Ni7ZrHf3Ge6 in #166
functional: DFT-PBE
formation energy: -0.58 eV/atom

Hf2VSe6 in C2/m, sheet, 1 layer
functional: MACE-MPA-0 (machine-learned potential)
remark: doubtful: it includes the strain energy of another functional's geometry
formation energy: -1.09 eV/atom

Mo2W2S5Se3 in #8
functional: DFT (LDA)
remark: doubtful: it includes the strain energy of another functional's geometry
formation energy: -0.90 eV/atom

Pd4Te5S3 in #146
functional: MACE-MPA-0 (machine-learned potential)
formation energy: -0.25 eV/atom